DFT results

## ordered HgTe$_{0.75}$Se$_{0.25}$ [#215], +1.6% [110] uniaxial strain, lateral dimensions fixed
PET-OMAD-S (machine-learned potential) results
strain energy per atom: 1.608 meV atom⁻¹
uniaxial stress σ (positive in tension): 0.983 GPa

## cubic barium zirconate, ε$_{biax}$ = -1.5% in the (001) plane
GGA-PBE results
strain energy per atom: 7.643 meV atom⁻¹
⟨σ$_{∥}$⟩ (tension positive): -5.310 GPa